First-principles data

- (110) surface of silicon with every outermost atom terminated by a single hydrogen atom, etch step (*Si)(*SiH)2SiH + HF(g) + H2O(g) → (*Si)(*SiH)2SiF + H2(g) + H2O(g) (HF replacing H, with H2O as the proton's relay), supercell cross-section 1.25 nm²: HSE06-D3(BJ)//r²SCAN+rVV10 (remark: its k-points omit Γ, so the gap may be too wide) lowest unoccupied level of the slab (after the step, with any gaseous product gone, relative to vacuum) -3.18 eV
- germanium (100) surface in the 2×1 reconstruction with one hydrogen atom at each end of every dimer, etch step (*Ge)2GeF2 + HF(g) + H2O(g) → (*Ge)GeF3 + *GeH + H2O(g) (HF breaking the Ge-Ge back bond, with H2O as the proton's relay; once the site has reacted with 1 HF), supercell cross-section 1.28 nm²: HSE06-D3(BJ)//r²SCAN+rVV10 (remark: its k-points omit Γ, so the gap may be too wide) lowest unoccupied level of the slab (after the step, with any gaseous product gone, relative to vacuum) -3.82 eV
- (000-1) face of 4H-SiC terminated by hydrogen, reaction SiH3(g) + H* → SiH4(g) (abstraction by a radical) at a surface C atom, slab area 0.98 nm² per cell: r²SCAN+rVV10 (remark: its k-points omit Γ, so the gap may be too wide) lowest unoccupied level of the slab (after the step, with any gaseous product gone, relative to vacuum) -2.98 eV
- H-saturated Si(001)-(2×1) surface, reaction SiH3CH3(g) + H* → SiH2CH3* + H2(g) (exchange with a surface group; the two bonds swap partners) at a surface Ge atom next to Si, slab area 2.36 nm² per cell: r²SCAN+rVV10 (remark: its k-points omit Γ, so the gap may be too wide) lowest unoccupied level of the slab (after the step, with any gaseous product gone, relative to vacuum) -3.29 eV
- α-cristobalite SiO2(101) with 4.9 Si-H per nm², etch step (*O)3SiH + HF(g) + H2O(g) → (*O)3SiF + H2(g) + H2O(g) (HF replacing H, with H2O as the proton's relay), supercell cross-section 1.63 nm²: HSE06-D3(BJ)//r²SCAN+rVV10 lowest unoccupied level of the slab (after the step, with any gaseous product gone, relative to vacuum) -0.63 eV
- H-covered AlN(0001)-2×2 with N adatoms, reaction H* + H* → H2(g) (recombinative desorption) at an adatom and the nearest rest atom (N-H and Al-H), slab area 1.00 nm² per cell: r²SCAN+rVV10 (remark: its k-points omit Γ, so the gap may be too wide) lowest unoccupied level of the slab (after the step, with any gaseous product gone, relative to vacuum) -2.73 eV
- β-Si3N4(0001) with 6.0 NH2 and 6.0 NH per nm², reaction N-H* + SiH2(NEt2)2 → N-SiH(NEt2)2* + H2 (first ligand exchange), 1.50 nm² cell: HSE06-D3(BJ)//r²SCAN+rVV10 lowest unoccupied level of the slab (after the step, with any gaseous product gone, relative to vacuum) -0.78 eV
- bare (100) surface of MgO, etch step *Mg + *OH + HBr(g) → *Mg-Br + H2O(g) (HBr turning OH into H2O; once the site has reacted with 1 HBr), supercell cross-section 1.41 nm²: HSE06-D3(BJ)//r²SCAN+rVV10 lowest unoccupied level of the slab (after the step, with any gaseous product gone, relative to vacuum) -2.50 eV
- bare anatase TiO2(101), etch step *Ti + *OH + HBr(g) → *Ti-Br + H2O(g) (HBr turning OH into H2O; once the site has reacted with 1 HBr), 1.16 nm² cell: HSE06-D3(BJ)//r²SCAN+rVV10 lowest unoccupied level of the slab (after the step, with any gaseous product gone, relative to vacuum) -5.06 eV